| Formula | Case | Functional | Shortest Fe-C distance to the leaving ligand in the reactant [Å] | Maximum Fe-C distance to the leaving ligand in the reactant [Å] | Overall Wiberg-Mayer bond order between the leaving ligand and the rest of the complex | q_Bader(leaving ligand) in the reactant [e] | Bond snapping energy (electronic, unrelaxed fragments) [kJ mol⁻¹] |
|---|---|---|---|---|---|---|---|
| gas-phase reaction Fe(C4H6)(CO)3 → Fe(CO)3 + butadiene | C4H6: butadiene | PBE0-D3(BJ) | 2.039 | 2.081 | 1.48 | -0.27 | 431 |
| the gas-phase reaction Fe(C6H6)(cod) → Fe(cod) + C6H6 | cod: 1,5-cyclooctadiene | PBE0-D3(BJ) | 2.066 | 2.092 | 1.72 | -0.23 | 196 |